{"formula": "a-InGaZnO (In:Ga:Zn = 2:2:1)", "case": "O atom (neighbours Zn at 1.98 Å (which has 4 O), In at 2.11 Å (5 O), Zn at 2.12 Å (5 O), In at 2.27 Å (6 O)), melt-quench model no. 4, without defects, 1 eV smearing, energy calibration from the experimental ZnO peak position", "xc": "r2SCAN with a full core hole", "remark": "not checked against measurements; a learned potential made the glass", "O K-edge XAS peak cross-section (1st of 3 peaks) [Mb]": 0.91, "O K-edge XAS intensity at the top of peak 2 of 3 (as a cross section) [Mb]": 0.75, "photoabsorption cross-section σ at the 3rd of 3 O K-edge peaks [Mb]": 0.56}
{"formula": "ZrSi2", "sg": "Cmcm", "case": "Pt on Si's site, the 4c Si site whose nearest neighbor is Si at 2.60 Å", "xc": "r2SCAN + defect scattering theory", "remark": "not checked against measurements; may not be converged with the cell's size", "Tr(Δρ0)/(3c) (c → 0) [μΩ cm per at.%]": 40.9, "dρ_0,a/dc (c → 0) [μΩ cm per at.%]": 22.5, "b-axis residual resistivity per atomic percent in the dilute limit [μΩ cm per at.%]": 84.6, "c-axis residual resistivity per atomic percent in the dilute limit [μΩ cm per at.%]": 15.6}
{"formula": "wurtzite AlN alloyed with Y at 8.33% of the cation sites", "case": "zero external stress, random alloy modelled by one Al44Y4N48 SQS, no domain walls", "xc": "HSE06 hybrid DFT", "remark": "not checked against measurements", "elastic tensor component C11 [GPa]": 358, "elastic tensor component C12 [GPa]": 142, "elastic tensor component C13 [GPa]": 117, "elastic tensor component C33 [GPa]": 325, "elastic tensor component C44 [GPa]": 110}
{"formula": "vacant O site near the boundary between non-crystalline Al2O3 and non-crystalline InGa3Zn2O8", "case": "4.9 angstroms inside the InGa3Zn2O8 (amorphous) from interface 1", "xc": "HISS", "remark": "one site in one model; a metastable level in HSE06; the glass itself may hold the carrier; a lower structure may be missing; the same calculation in HSE06 missed its lab check", "+2/+1 CTL referenced to the VBM of amorphous InGa3Zn2O8 [eV]": 3.31}
{"formula": "Ru_4 on O-terminated TiN(111), O filling every site of the next N layer", "case": "most stable isomer not lying flat on the surface", "xc": "r2SCAN+rVV10", "remark": "its magnetic state differs between methods; an idealized termination", "shortest Ru-Ru internuclear distance in the cluster [Å]": 2.45, "shortest bond length to surface O [Å]": 2.09, "qB(cluster) [e]": 1.25, "total Hirshfeld spin moment of the cluster [μB]": 10.0, "energy to detach the cluster from the support with its shape held frozen (positive if bound) [eV]": 4.13}
{"formula": "gas-phase reaction ZnEt2(NH3) → ZnEt2 + NH3", "xc": "PBE0-D3(BJ)", "d_reactant(Zn-N), leaving ligand [Å]": 2.338, "total Wiberg-Mayer bond order to the leaving ligand": 0.10, "reciprocal of the compliance constant of the bond that breaks [N/m]": 27, "Q_Bader(L), L = leaving ligand, reactant geometry [e]": 0.07, "electronic bond dissociation energy without fragment relaxation [kJ/mol]": 51}
{"formula": "amorphous SiO2 surface at a coverage of 4.1 OH per nm²", "case": "F atom (in a molecule with no bond to the surface; bonded to H; accepting an H bond from O, donating an H bond to O) of intact adsorbed HF, at a coverage of 0.69/nm²", "xc": "PBEsol ΔSCF on r2SCAN+rVV10 geometries", "remark": "its lab check passed, but had no case like this; one small patch, and a learned potential made the glass; the surface is metastable, as it has a lower form", "EB(F 1s) (adsorbate-free surface E_vac = 0, calibrated to one experimental line) [eV]": 692.57}
{"formula": "gas-phase reaction Ti(NMe2)4(PH3) → Ti(NMe2)4 + PH3", "xc": "CCSD(T)//PBE0-D3(BJ)", "remark": "not checked against measurements; a ligand is only loosely held", "bond dissociation energy at 298 K (as an enthalpy) [kJ/mol]": 11.7}